Calculated properties

Within DFT (PBE), SiC (Cm) (+1.6% uniaxial strain along [010]) is found to have an electronic density of states near the Fermi level (within about 0.2 eV) of 0.192 states/eV per atom, an elastic strain energy of 2.037 meV per atom and a uniaxial stress σ (positive in tension) of 3.600 GPa. Within DFT (PBEsol), Ge2Sb2Se2Te3 (Cm) is found to have a ΔE$_f$ of -0.1 eV per atom. Within PET-OMat-S (machine-learned potential), Al$_8$Cu$_2$Ni$_5$Ru (Cmmm) is found to have a bulk modulus B of 153 GPa. Within DFT (PBEsol), HfSi$_5$C$_5$Sn (P3m1) (at 15 GPa) (remark: doubtful) is found to have an electronic density of states near the Fermi level (within about 0.4 eV) of 0.200 states/eV per atom. Cu$_3$NiPt$_2$ (P$\bar{3}$m1) was studied in DFT-LDA, where its total magnetic moment per atom equals 0.1 μB/atom. tetragonal BaFe2As2 (I4/mmm) (-1.6% uniaxial strain along [001]) was studied in r2SCAN+SOC, where its electronic density of states near the Fermi level (within about 0.2 eV) equals 0.557 states/eV per atom. Within DFT (PBEsol), BaCaTi2O6 (Imm2) (+2% biaxial strain in the (001) plane, other dimensions held) is found to have a calculated lowest direct band-gap energy E$_{dir}$ of 2.287 eV. TiHf$_4$C$_5$ (R$\bar{3}$m) was studied in SCAN (remark: doubtful: it includes the strain energy of another functional's geometry), where its ΔE$_f$ equals -1.1 eV per atom. Zr$_2$SrCaO$_6$ (P4/mmm) was studied in DFT (PBEsol) (remark: doubtful), where its hole effective mass (harmonic mean over directions) equals 1.246 m_0. CsCl-type RhFe was studied in SCAN, where its electronic density of states near the Fermi level (within about 0.2 eV) equals 0.791 states/eV per atom, its mean carrier speed at the Fermi energy equals 3.308 10⁵ m/s, its spin polarization near E$_F$ equals -80.63 % and its maximum spin magnetic moment on a single atom equals 3.382 Bohr magnetons. Measurements on RhFe (Pm-3m) find an ordered moment of 3.3 μB (CsCl type, for Fe, antiferromagnetic phase, neutron diffraction). Within DFT-LDA, Pt$_7$TiSi$_5$Ge$_3$ (Pm) (+2.25% uniaxial strain along [100], other dimensions held) is found to have an electronic density of states near the Fermi level (within about 0.4 eV) of 0.417 states/eV per atom, an elastic strain energy of 5.673 meV per atom and a uniaxial stress σ (positive in tension) of 4.964 GPa. Within DFT (PBE), Y2ScAlO6 (P-6m2) (at 3 GPa) is found to have an atomic volume of 13 A^3/atom. Within PET-OMat-S (machine-learned potential), InAl$_3$Sb$_4$ (Pm$\bar{3}$m) is found to have an atomic volume of 25 A^3/atom. Within TPSS, TaScCO (P$\bar{6}$m2) (remark: doubtful: it includes the strain energy of another functional's geometry) is found to have a ΔE$_f$ of -1.6 eV per atom. Within PBE+D3(BJ), Mo8Se3Te (P3m1) is found to have a ΔE$_f$ of 0.2 eV per atom. Within SevenNet-l3i5 (machine-learned potential), Ta$_2$YLuO$_8$ (P2) is found to have a Hill-averaged shear modulus G$_H$ of 46.61 GPa, an isotropic Young's modulus in the Voigt–Reuss–Hill (VRH) scheme of 116.5 GPa, a VRH Poisson's ratio of 0.250, a polycrystalline P-wave velocity of 4.118 km s⁻¹, a S-wave velocity of the polycrystalline material of 2.377 km s⁻¹ and a Debye temperature derived from elastic moduli of 337.3 K.